Computed values

trigonal Ni3Au2CuSn6 (P-31m, #162), (10-10) surface plane, 12.2 Å thin film
functional: r2SCAN
electronic DOS in a window of about ±0.2 eV centered on the Fermi energy: 0.530 states/eV per atom

tetragonal Ba2Sr2CuAgSb2 (P-4m2, #115)
functional: r2SCAN
onset energy of strong light absorption (abs. coeff. 10/μm): 0.751 eV
reflectance at 589 nm: 36.81 %
n at 589 nm: 3.025
optical extinction coefficient at a wavelength of 589 nm: 1.718
n at 193 nm: 0.856
optical extinction coefficient at a wavelength of 193 nm: 1.458

orthorhombic Fe4Co (Fmmm, #69), (001) surface plane, 9.9 Å thin film
functional: BEEF-vdW
work function: 4.91 eV

hexagonal AuInSn (P6_3mc, #186), neutral vacancy on the Sn sublattice (VSn), 24-atom simulation cell, with respect to the elemental phases
functional: r2SCAN
defect formation energy: 0.71 eV

trigonal SrRh2O6 (P-31m, #162), (11-20) surface plane, 10.4 Å thin film
functional: PBEsol
remark: doubtful
work function: 5.68 eV

triclinic Ta5Ni4P4 (P-1, #2), neutral vacancy on the Ni sublattice (VNi), periodic cell with 26 atoms
functional: r2SCAN
electronic DOS in a window of about ±0.4 eV centered on the Fermi energy: 0.366 states/eV per atom

rhombohedral Mo3Si5C8 (R3m, #160)
functional: PBEsol
enthalpy of formation: 0.15 eV/atom

cubic MgNi2Al (Fm-3m, #225), (110) surface plane, 4.1 Å thin film
functional: HISS
work function: 3.80 eV

orthorhombic Cs2Cu2ZrTe4 (C222, #21), Lu-for-Zr substitution (LuZr), 1 out of 4
functional: r2SCAN+SOC
remark: doubtful: it includes the strain energy of another functional's geometry
substitutional energy: 0.34 eV

HfNiAuAl (P-3m1), Sc substituting for Hf, 1 in 8
functional: r2SCAN+SOC
substitutional energy: -0.46 eV

tetragonal TaNi4Al5 (P4/mmm, #123), (110) surface plane, 6.0 Å thin film
functional: HSE06
remark: doubtful: it includes the strain energy of another functional's geometry
surface energy σ: 1.93 J/m^2

Pt2S3Se, neutral S-on-Se antisite in a sheet, 36-atom cell, from the pure elements
functional: r2SCAN+D3(BJ)
defect formation energy: -0.15 eV